Calculated properties

| Crystal | Symmetry | System | Method | Remark | Result |
|---|---|---|---|---|---|
| reaction Ru(Me-amd)2(CO)2* + O* → Ru(Me-amd)(CO)2* + CH3NC(CH3)(O)NCH3* on Ru(10-15) precovered with 5.9 O per nm² | - | 1.69 nm² cell, Me-amd: N,N'-dimethylacetamidinate | rev-vdW-DF2 | this method missed its lab check on clean surfaces' barriers; the layer rearranges into a higher form than its reference, and a lower one may exist; the search may have missed a lower arrangement of the layer; the path's real top is probably higher; only an estimate, as no saddle converged; it binds differently on the clean surface; the clean surface's cell may differ in width; the clean surface's value is doubtful | E_TS(covered) − E_TS(clean), both relative to the gas phase 1.25 eV |
| amorphous In-Ga-Zn oxide (In:Ga:Zn = 2:1:3) | - | O atom (neighbours Zn at 1.94 Å (which has 4 O), Zn at 1.97 Å (4 O), In at 2.08 Å (5 O), Zn at 2.47 Å (5 O); 3.86 Å from the defect) at an O vacancy (charge +2; the missing O was bonded to 1 In and 3 Zn; nearest metals Zn at 1.9 Å, Zn at 2.1 Å, In at 2.5 Å, Zn at 2.6 Å and Zn at 3.1 Å), 1 eV broadening, energy scale calibrated to ZnO's measured peak | r2SCAN with a full core hole | such values missed their lab check; a learned potential made the glass | O K-edge XANES onset energy at σ = 0.25 Mb 531.28 eV; normalized first moment of the O K-edge XAS spectrum over 528–548 eV 538.23 eV; location of the 1st of 3 maxima in the O K-edge absorption cross-section 533.9 eV; O K-edge NEXAFS peak energy (2nd peak out of 3) 536.7 eV; O K-edge absorption peak energy (3rd of 3 peaks) 539.4 eV |
| bare Co(0001) | - | O atom (in C11H10Co2O5; bonded to C, and to Co of the surface; one of 3 alike) of the adsorbed product of the step CCTBA → CO* + C11H10Co2O5* (CCTBA dissociates at its Co-C bond), coverage 1.19 per nm² | PBEsol ΔSCF on r2SCAN+rVV10 geometries | not checked against measurements; the product may have lower forms | ΔE_B(O 1s) + Φ(adsorbate-free surface), relative to gaseous Co2(CO)6(HC≡CtBu), O bonded to C -3.29 eV |
| reaction Ru(acac)2(CO)2* → Ru(acac)(CO)2* + acac* on Al-terminated RuAl(100) | - | acac: acetylacetonate | RPBE//rev-vdW-DF2 | the barrier may be far too high, as the path may not begin at the reactant's lowest pose | reaction barrier measured from the adsorbed reactant 0.94 eV |
| GaInO₄Zn | P2/m, monoclinic | antisite Zn on the Ga sublattice adjacent to an O monovacancy, Ga and Zn ordered in rows, charge 0, spin 1/2, on the O site with 2 Ga and 2 Zn at a mean 1.99 Å, about Cs symmetry, nucleus: In with 6 O at 2.15 to 2.21 Å, 3.57 Å from the atom with the most spin, mean of 2 alike | r2SCAN on HSE06 geometries | this charge is never the stable one; the isotropic part lacks core polarization | A_iso(¹¹⁵In) 72.3 MHz; ¹¹⁵In anisotropic HF coupling A_aniso (A∥ = A_iso + 2A_aniso) 0.96 MHz |
| bond scission in TiI₄* yielding TiI₃* + I* on Al-terminated Al₃Ti(110) after adsorption of an additional 17.1 Al atoms nm⁻² | - | A = 1.4 nm² | rev-vdW-DF2 | this method missed its lab check on clean surfaces' barriers; the saddle has no imaginary mode on a rigid slab | E_a,app (from the gas-phase reactant) -1.74 eV; E_TS(covered) − E_TS(clean), both relative to the gas phase 0.61 eV |
| WCl₅ on GaN(0001) with 75% of top Ga sites capped by NH₂ and 25% by NH₃ | - | adsorbed without dissociation, 0.95/nm² | r2SCAN+rVV10 | not checked against measurements; the slab has an unscreened polarization field; a bond of the surface opens | adsorption energy, negative when adsorption is favourable -1.00 eV |
| a shorted capacitor of wurtzite Al0.67Sc0.33N (0001) on Mo(110) and under Al(111) | - | 8 cation planes thick, ordered alloy with zigzag chains of the rarer cation, bcc Mo and fcc Al strained to fit the film, abrupt single-domain model | PBEsol with a finer k-mesh on r2SCAN+rVV10 geometries | not checked against measurements; an electrode reconstructed | energy difference between polarization states (up minus down) 0.11 J m-2 |